argutite (GeO2), complex of Ge-site Sb and a Ge-site vacancy, lowest-energy configuration for each charge state by HSE06 (remark: not checked against measurements) => lowest principal value of the elastic dipole (positive if it expands the crystal) (charge -3, Fermi level at the valence band top) 14.5 eV, middle principal value of the elastic dipole (positive if it expands the crystal) (charge -3, Fermi level at the valence band top) 19.4 eV, highest principal value of the elastic dipole (positive if it expands the crystal) (charge -3, Fermi level at the valence band top) 25.4 eV
Si2CN4 [Aea2, no. 41], Si-site Ca by HSE06 => zero phonon line (electron capture at charge -1) 4.11 eV, relaxation energy (electron capture at charge -1) 1.13 eV, mean phonon energy (electron capture at charge -1) 91 meV, classical barrier to nonradiative capture (electron capture at charge -1) 1.95 eV, emission peak if radiative (electron capture at charge -1) 2.97 eV, emission width at 300 K (electron capture at charge -1) 0.78 eV
Cl-terminated Si0.5Ge0.5(100)-(2×1) (one Cl per dimer atom), Zn atom (in C2H5Zn; bonded to C, and to 2 Cl of the surface) of reacted ZnEt2 (split into C2H5ClZn (with Cl from the slab, on Cl) and C2H5 (on Ge)), adsorption density 0.82 nm⁻² by PBEsol ΔSCF on r2SCAN+rVV10 geometries (remark: its lab check passed, but had no case like this; one random arrangement of the alloy; its calibration, in a metal, may not carry over; other products may be lower) => core-level Zn 2p3/2 binding energy (from the vacuum level of the adsorbate-free surface, calibrated to one measured line) 1027.81 eV
Zr diffusion along the coincidence interface between Rh (111) and the Al-terminated (0001) face of α-Al2O3, domain-matched at 3:1 surface unit cells, 30° twist, Al2O3 carrying strains of -2.2% and -2.2% by r2SCAN (remark: this method missed its lab check; an idealized interface; the cell's two interfaces act on each other across the thin layer) => energy of the substitutional Zr above the most stable state of Zr there 0.00 eV
the reaction Ir(cod)Cp(g) + 69/4 O2(g) → Ir(s) + 13 CO2(g) + 17/2 H2O(g), cod: 1,5-cyclooctadiene by ωB97M-V with measured sublimation enthalpies (remark: this method missed its lab check) => reaction enthalpy at 298 K -74.83 eV
amorphous HfO2 surface with 6.7 OH groups per nm², band of the Hf-O stretch of OH bonded to two Hf (mixed with the Hf-Cl stretch of Cl bonded to Hf; the lower in wavenumber of 2 such; one mode per cell) at the reacting site after the step O-HfCl3* + H2O → O-HfCl2(OH)* + HCl (earlier: HfCl4 binds at O-H and loses Cl as HCl), computational cell 1.2 nm² in area by rev-vdW-DF2 (remark: one small patch, and a learned potential made the glass; the product may have lower forms) => mean length of the stretching bonds 2.268 Å
oxygen vacancy close to the interface between SiO2 and the polar faces of 4H-SiC (model 3), depth 3.8 Å in a-SiO2 from interface 1, on Si-face 4H-SiC (0001), site with 2 Si bonds by HSE06 (remark: one site in one model; includes a wider rearrangement of the stack; the carrier is trapped on other atoms nearby; its rebonding leaves an atom further out short of a bond; not converged with the cell's size; this method missed its lab check) => effective correlation energy U (charge +1) -1.04 eV
4H-SiC [P63mc], Al on Si's site next to Al on Si's site, 4H polytype, charge 0, spin 1, on the quasi-cubic site of Si and the quasi-cubic site of Si, about Cs symmetry, nucleus: Si with 4 C at 1.86 to 1.89 Å, 3.57 Å from the atom with the most spin, mean of 2 alike by r2SCAN on HSE06 geometries (remark: the ground state is unsure; probably depends on the cell's size; the isotropic part lacks core polarization) => isotropic ²⁹Si hyperfine coupling a 7.45 MHz, axial ²⁹Si hyperfine coupling b (A∥ = a + 2b) -0.28 MHz
α-GaN, complex of Ga-site Cd and Ga-site Mn, charge -1, spin 2, about Cs symmetry, nucleus: N with 1 Mn at 1.87 Å, 2 Ga at 1.90 Å and 1 Cd at 2.22 Å, 1.87 Å from the atom with the most spin by DD-PBE0 on HSE06 geometries => isotropic ¹⁴N hyperfine coupling a -1.05 MHz, axial ¹⁴N hyperfine coupling b (A∥ = a + 2b) -1.79 MHz, net spin on the atom (in its Voronoi cell) -0.034 electrons
anatase (TiO2), complex of Ti-site Al and O-site N, Q = +1, S = 1/2, point group ~Cs by HSE06 => net spin on all the Al atoms 0.00 electrons, net spin on all the N atoms 0.64 electrons, net spin on all the O atoms 0.34 electrons, net spin on all the Ti atoms 0.01 electrons
diffusion of the interstitial H along the coincidence interface of Al3Sc(111) with Si-terminated 3C-SiC(111), domain-matched at 4:13 surface unit cells, 13.9° twist, SiC carrying strains of 4.1% and 4.1% by r2SCAN (remark: this method missed its lab check; an idealized interface) => migration barrier (along [10-1]) 0.80 eV, migration barrier (along [-12-1]) 0.80 eV, migration barrier in the easiest direction minus the bulk's 0.65 eV, migration barrier in the easiest direction minus the bulk's, plus the segregation energy -0.32 eV
ordered In0.5Ga0.5As, recoil event initiated on the arsenic sublattice, CuAu-ordered zinc blende structure, recoil bonded to 2 Ga and 2 In, 144-atom cell at 0 K, recoil direction about 3° off [1-11] and 5° from the nearest bond, impact parameter 0.2 Å to the Ga atom 2.5 Å ahead by r2SCAN molecular dynamics => farthest excursion of the struck atom (after a recoil of 6.91 eV) 0.83 Å, farthest excursion of the struck atom (after a recoil of 8.29 eV) 0.88 Å, farthest excursion of the struck atom (after a recoil of 9.09 eV) 1.37 Å, farthest excursion of the struck atom (after a recoil of 9.95 eV) 0.93 Å
a 2-atom Pd cluster on bare Si(100), with buckled dimers (p(2×2)), lowest form found, unreacted with the surface by r2SCAN+rVV10 (remark: this method missed its lab check; an atom lies within the surface; this method wrongly makes the bulk metal magnetic) => energy per atom relative to the bulk metal 0.10 eV
otherwise hydrogen-covered InN(000-1) surface, reaction SiH3* + H* → SiH4(g) (recombinative desorption) at two neighbouring top atoms (N-SiH3 and N-H), H-covered to 0.75 monolayer, 1.30 nm² periodic surface cell by HSE06-D3(BJ)//r2SCAN+rVV10 (remark: not checked against measurements) => reaction energy (to the separated products) 5.59 eV
otherwise hydrogen-covered AlN(0001) surface, reaction C2H5* + H* → C2H6(g) (recombinative desorption) at two neighbouring top atoms (Al-C2H5 and Al-H), H-covered to 0.75 monolayer, 1.00 nm² periodic surface cell by r2SCAN+rVV10 => zero-point correction to the reaction energy (to the separated products) 0.03 eV
Pt [Fm-3m, no. 225], free-standing (111) slab, 1.13 nm thick,, 5 layers of atoms, upper face decorated with ordered chlorine adatoms at an areal density of 7.5 nm⁻² by r2SCAN on rescaled PBEsol geometries (remark: not checked against measurements; the adsorbed atoms are so close that they probably repel and overlap) => adsorption energy per Cl atom (against ½ Cl2, negative if bound, without zero-point energy) -1.00 eV
SiBr2I2 on the Mo/Si-terminated (110) surface of tetragonal MoSi2 by optB88-vdW//rev-vdW-DF2 (remark: the same calculation in rev-vdW-DF2 missed its lab check) => adsorption energy (negative if bound) -3.00 eV, formation energy (against HBr(g), SiH4(g), HI(g) and H2(g)) -5.90 eV
F⁻ attack on a Zr(OH)3-OZr(OH)3 cluster representing ZrO2 with Zr–O bond rupture in aqueous medium, 1 extra explicit water, etchant concentration 1 mol dm⁻³, route on which the metal binds the new group first by ωB97M-V/SMD//B3LYP-D4 (remark: this method missed its lab check; the change with temperature is unreliable; the metal has fewer neighbors than in many solids, so may react far more easily than its film; the metal may hold too few waters; with so few waters the barrier may be far off; ωB97M-V's barriers on metals are below measured ones; forms with a further bridge, which can be much lower, were left out) => Gibbs energy barrier at 80 °C (largest rise from the reactants or any minimum reached first) 63.1 kJ/mol, log10 of the Eyring rate per bond in s⁻¹ (80 °C, 1 mol/L of etchant) 3.5
bare (100) face of TiN, Si atom (in SiH3; bonded to 3 H, and to N of the surface) of the adsorbed product of the step SiH3(NSi2H6) → SiH3* + NSi2H6*, adsorption density 0.86 nm⁻² by RPBE ΔSCF on r2SCAN+rVV10 geometries (remark: its lab check passed, but had no case like this; the program warned about the relaxation's electronic state; the product may have lower forms) => core-level Si 2p3/2 binding energy (from the Fermi level, calibrated to one measured line) 101.66 eV
amorphous indium gallium zinc oxide with an atomic ratio of In:Ga:Zn = 2:3:1, O atom (bonded to 2 In and 1 Ga; 2.93 Å from the defect) at an O vacancy with one H 3.0 Å away (charge -1; as H on metal; the missing O was bonded to 2 Ga and 1 Zn; the metals nearest to the vacant site are Zn at 1.8 Å, In at 2.0 Å, In at 2.5 Å, Ga at 3.3 Å and Ga at 3.5 Å) by HSE06 on r2SCAN geometries (remark: such values missed their lab check; a learned potential made the glass; metals trap two of the electrons, and in HSE06 such forms are almost never as stable as charge +1; includes a lasting rearrangement of the glass) => quadrupole coupling C_Q of ¹⁷O 4.72 MHz
bare GaAs(110), band of the antisymmetric C-H stretch of CH3 bonded to N (the lower in wavenumber of 2 such; 2 modes per cell) at the reacting site after the step SiMe3(NMe2) → SiMe3* + NMe2*, 1.4 nm² cell by rev-vdW-DF2 (remark: not checked against measurements; the product may have lower forms) => infrared intensity (per cell, field normal to the surface) 69 km/mol
clean Al(111) surface, F atom (bonded to C; one of 6 alike) of intact adsorbed hexafluoroacetylacetone (enol), adsorption density 0.91 nm⁻² by PBEsol ΔSCF on r2SCAN+rVV10 geometries (remark: its lab check passed, but had no case like this; the hole is probably overscreened in this small cell) => core-level F 1s binding energy (from the Fermi level, calibrated to one measured line) 688.31 eV
bare non-crystalline InGaZnO4, N atom (in C4H12HfN2; bonded to 2 C and Hf) of the adsorbed product of the step Hf(NMe2)3* → Hf(NMe2)2* + NMe2* (earlier: Hf(NMe2)4 dissociates at its bond to NMe2), adsorption density 0.86 nm⁻² by PBEsol ΔSCF on r2SCAN+rVV10 geometries (remark: its lab check passed, but had no case like this; one small patch, and a learned potential made the glass; the product may have lower forms) => core-level N 1s binding energy (from the vacuum level of the adsorbate-free surface, calibrated to one measured line) 403.24 eV
cubic Y2O3 [Ia-3, no. 206], complex of Y-site Si and the H interstitial, charge +1, spin 1/2, on the Y site with 6 O at a mean 2.28 Å, about C1 symmetry, nucleus: O with 1 H at 1.00 Å and 3 Y at 2.26 to 2.37 Å, 3.1 Å from the atom with the most spin by PBEsol on HSE06 geometries (remark: this charge is never the stable one) => isotropic ¹⁷O hyperfine coupling a -65.7 MHz, axial ¹⁷O hyperfine coupling b (A∥ = a + 2b) -14.0 MHz, quadrupole coupling eQVzz/h of ¹⁷O -6.21 MHz, net spin on the atom (in its Voronoi cell) 0.082 electrons
Ge-centred dangling bond with Si₂Ge back-bonds near the SiO2/Si0.5Ge0.5(001) interface with Si0.5Ge0.5 at its own relaxed lattice constant, 0.9 Å into the Si0.5Ge0.5 from interface 1, total charge 0, reaction: Ge-H + H′2 → Ge-H′ + HH′ by r2SCAN (remark: one path at one site in one model; HSE06 and r2SCAN have different tops; the same calculation in HSE06 missed its lab check) => energy of the transition state relative to the neutral passivated site alone and H2 in the gas 3.36 eV
(101) surface of α-cristobalite SiO2 with 4.9 Q³ silanols/nm², band of the O-H stretch of weakly hydrogen-bonded OH bonded to Si (the lower in wavenumber of 2 such; 2 modes per cell) at the reacting site before the step O-SiMe3* + Sn(NMe2)4 → O-Sn(NMe2)3* + SiMe3(NMe2) (earlier: SiMe3(NMe2) binds at O-H and loses NMe2 as HNMe2), computational cell 1.6 nm² in area by PBEsol (remark: not checked against measurements) => infrared intensity (per cell, field normal to the surface) 26 km/mol
wurtzite ZnO, complex of Zn-site In and a Zn-site vacancy, lowest-energy configuration for each charge state by HSEsol (remark: not checked against measurements) => lowest principal value of the elastic dipole (positive if it expands the crystal) (charge 0) 2.2 eV, middle principal value of the elastic dipole (positive if it expands the crystal) (charge 0) 7.8 eV, highest principal value of the elastic dipole (positive if it expands the crystal) (charge 0) 8.6 eV
amorphous ternary oxide containing indium and zinc in a mole ratio of 1 to 5, O atom (bonded to 1 In and 3 Zn; 2.91 Å from the defect) at an O vacancy holding one H (charge -1; as H on metal; the missing O was bonded to 1 In and 3 Zn; nearest metals Zn at 1.6 Å, Zn at 1.9 Å, In at 2.1 Å, Zn at 2.5 Å and Zn at 3.1 Å) by HSE06 on r2SCAN geometries (remark: such values missed their lab check; a learned potential made the glass; it may ionize in a larger cell; metals trap two of the electrons, and in HSE06 such forms are almost never as stable as charge +1) => quadrupole coupling C_Q of ¹⁷O 2.79 MHz
3.12 cat.% Mg-doped tetragonal HfO2 (P42/nmc) with 1.56% compensating plus 1.56% uncompensated vacancies on the O sites, fully relaxed, single Hf31MgO62 SQS by HSE06 on r2SCAN+rVV10 geometries (remark: the same calculation in r2SCAN+rVV10 missed its lab check; the tetragonal cell is distorted, and is tetragonal only on average) => energy relative to the polar Pca21 phase 53.1 meV per formula unit
RhCl(CO) adsorbed on Si-terminated MnP-structured RhSi(011) (b < a < c) precovered with 3.8 Cl nm⁻², slab area 1.58 × 10⁻¹⁴ cm² per cell by RPBE//rev-vdW-DF2 (remark: the same calculation in rev-vdW-DF2 missed its lab check on clean surfaces; an adsorbed state may be short-lived) => change in adsorption energy from the clean surface (positive if weaker) 0.34 eV
ordered Mg0.125Zn0.875Se [F-43m, no. 216], Mg-site Au, chemically ordered alloy by r2SCAN => Bader charge of the Au atom (defect charge +1) 0.14 e, Bader charge of the Au atom (defect charge -1) -0.01 e
the reaction SiFI3* → SiI3* + F* on Si-terminated ZrSi2(021) (axes c < a < b) by r2SCAN+rVV10//rev-vdW-DF2 (remark: not checked against measurements) => reaction energy (each species adsorbed separately) -1.23 eV